According to r²SCAN, H10 Mg2 Y7 (space group I4/mmm, No. 139) has a calculated band gap of 0.0 eV. At the GGA-PBEsol level, L21 Fe2CrGa shows a calculated band gap of 0.0 eV. At the DD-RSH-CAM with spin-orbit coupling level, lithium pyroarsenate (space group P-1, No. 2) shows a calculated band gap of 8.9 eV. According to r2SCAN+rVV10, Cu3CdSbS5 (space group Pnma) has a calculated band gap of 0.0 eV.